First-principles data

Compound	Space group	System	Theory	Result
hexagonal ScTiNbB6	P6mm, no. 183	-	phonons alone in r2SCAN, at 300 K	mean free path of conduction electrons at 300 K with the r2SCAN meta-GGA 26.8 nm
orthorhombic LiBa3Ta2O5(BO3)2F	Amm2, no. 38	-	DD-r2SCANH with spin-orbit coupling	difference between the lowest direct and fundamental band gaps (E_dir − Eg) in DD-r2SCANH 0.06 eV
Cs2TlAsTe3	P213	temperature: 300	Boltzmann equation in r2SCAN+rVV10	κl,avg (300 K, phonon BTE, r2SCAN) 0.21 W/m·K; smallest eigenvalue of the κL tensor at 300 K (r2SCAN-BTE) 0.21 W/m·K; lattice thermal conductivity anisotropy ratio κ_max/κ_min at 300 K (BTE, r2SCAN) 1.00; mode-averaged phonon linewidth normalized by frequency at 300 K in r2SCAN with van der Waals corrections 6.4 %; relative coherence contribution to the lattice thermal conductivity at 300 K (dispersion-corrected r2SCAN) 57 %
monoclinic Ag5Mn4Ga5CrTe15	Cm, no. 8	temperature: 300	Boltzmann equation in r2SCAN	average frequency-normalised phonon broadening at 300 K at the r2SCAN level 2.6 %